Computed values

AlPd2Sc3 (#123) / DFT-r2SCAN / absorption cross section per unit volume of a small sphere in water from 400 to 700 nm: 25 μm²/μm³ / absorption cross section per unit volume of a small sphere in water from 700 to 1350 nm: 7.1 μm²/μm³
Pd3IrCa2Ge4 (#115) / DFT-r2SCAN / absorption cross section per unit volume of a small sphere in water from 400 to 700 nm: 28 μm²/μm³ / absorption cross section per unit volume of a small sphere in water from 700 to 1350 nm: 4.8 μm²/μm³
Ti2GeSi (#38) / DFT-r2SCAN / absorption cross section per unit volume of a small sphere in water from 400 to 700 nm: 16 μm²/μm³ / absorption cross section per unit volume of a small sphere in water from 700 to 1350 nm: 5.5 μm²/μm³
Pd8Ge2P (#12) / DFT-r2SCAN / absorption cross section per unit volume of a small sphere in water from 400 to 700 nm: 17 μm²/μm³ / absorption cross section per unit volume of a small sphere in water from 700 to 1350 nm: 5.6 μm²/μm³
Sn7NiY3 (#38) / DFT-r2SCAN / absorption cross section per unit volume of a small sphere in water from 400 to 700 nm: 13 μm²/μm³ / absorption cross section per unit volume of a small sphere in water from 700 to 1350 nm: 3.9 μm²/μm³
Ni2PdCu6 (P-6m2) / DFT-r2SCAN / absorption cross section per unit volume of a small sphere in water from 400 to 700 nm: 20 μm²/μm³ / absorption cross section per unit volume of a small sphere in water from 700 to 1350 nm: 3.9 μm²/μm³
ZnNi3Sr2Ge4 (#115) / DFT-r2SCAN / absorption cross section per unit volume of a small sphere in water from 400 to 700 nm: 26 μm²/μm³ / absorption cross section per unit volume of a small sphere in water from 700 to 1350 nm: 6.3 μm²/μm³
SnGe7 (#215) / DFT-r2SCAN / absorption cross section per unit volume of a small sphere in water from 400 to 700 nm: 7.1 μm²/μm³ / absorption cross section per unit volume of a small sphere in water from 700 to 1350 nm: 1.8 μm²/μm³
Ga2Zn3Y2 (#12) / DFT-r2SCAN / absorption cross section per unit volume of a small sphere in water from 400 to 700 nm: 14 μm²/μm³ / absorption cross section per unit volume of a small sphere in water from 700 to 1350 nm: 6.1 μm²/μm³
Ga2ZnPt2NiZr3 (#38) / DFT-r2SCAN / absorption cross section per unit volume of a small sphere in water from 400 to 700 nm: 12 μm²/μm³ / absorption cross section per unit volume of a small sphere in water from 700 to 1350 nm: 3.9 μm²/μm³
SnTaY (#129) / DFT-r2SCAN / absorption cross section per unit volume of a small sphere in water from 400 to 700 nm: 14 μm²/μm³ / absorption cross section per unit volume of a small sphere in water from 700 to 1350 nm: 4.8 μm²/μm³
IrMgSc (#189) / DFT-r2SCAN / absorption cross section per unit volume of a small sphere in water from 400 to 700 nm: 14 μm²/μm³ / absorption cross section per unit volume of a small sphere in water from 700 to 1350 nm: 4.1 μm²/μm³
PdZrHf (#107) / DFT-r2SCAN / absorption cross section per unit volume of a small sphere in water from 400 to 700 nm: 13 μm²/μm³ / absorption cross section per unit volume of a small sphere in water from 700 to 1350 nm: 4.3 μm²/μm³
Ta2Ba3S7 (#139) / r2SCAN+rVV10 / absorption cross section per unit volume of a small sphere in water from 400 to 700 nm: 5.7 μm²/μm³ / absorption cross section per unit volume of a small sphere in water from 700 to 1350 nm: 19 μm²/μm³
Au4Si (#20) / DFT-r2SCAN / absorption cross section per unit volume of a small sphere in water from 400 to 700 nm: 15 μm²/μm³ / absorption cross section per unit volume of a small sphere in water from 700 to 1350 nm: 2.8 μm²/μm³
Bi4Pd3Sr2 (#139) / r2SCAN+rVV10 / absorption cross section per unit volume of a small sphere in water from 400 to 700 nm: 25 μm²/μm³ / absorption cross section per unit volume of a small sphere in water from 700 to 1350 nm: 5.2 μm²/μm³
Zn2YGe (#123) / DFT-r2SCAN / absorption cross section per unit volume of a small sphere in water from 400 to 700 nm: 13 μm²/μm³ / absorption cross section per unit volume of a small sphere in water from 700 to 1350 nm: 3.8 μm²/μm³
NdCu2Ge2 (I4/mmm) / DFT-r2SCAN / absorption cross section per unit volume of a small sphere in water from 400 to 700 nm: 16 μm²/μm³ / absorption cross section per unit volume of a small sphere in water from 700 to 1350 nm: 6.0 μm²/μm³
Sn4In2Ba3 (#12) / DFT-r2SCAN / absorption cross section per unit volume of a small sphere in water from 400 to 700 nm: 11 μm²/μm³ / absorption cross section per unit volume of a small sphere in water from 700 to 1350 nm: 3.7 μm²/μm³
AuPdNb6 (#200) / DFT-r2SCAN / absorption cross section per unit volume of a small sphere in water from 400 to 700 nm: 10 μm²/μm³ / absorption cross section per unit volume of a small sphere in water from 700 to 1350 nm: 3.0 μm²/μm³
5H-AlCaSi / DFT-r2SCAN / absorption cross section per unit volume of a small sphere in water from 400 to 700 nm: 14 μm²/μm³ / absorption cross section per unit volume of a small sphere in water from 700 to 1350 nm: 8.1 μm²/μm³
Rh9VTi2 (#123) / DFT-r2SCAN / absorption cross section per unit volume of a small sphere in water from 400 to 700 nm: 6.2 μm²/μm³ / absorption cross section per unit volume of a small sphere in water from 700 to 1350 nm: 2.4 μm²/μm³
Pd2BaAs2 (#139) / DFT-r2SCAN / absorption cross section per unit volume of a small sphere in water from 400 to 700 nm: 23 μm²/μm³ / absorption cross section per unit volume of a small sphere in water from 700 to 1350 nm: 9.7 μm²/μm³
Os2NdSi2 (#139) / DFT-r2SCAN / absorption cross section per unit volume of a small sphere in water from 400 to 700 nm: 18 μm²/μm³ / absorption cross section per unit volume of a small sphere in water from 700 to 1350 nm: 9.1 μm²/μm³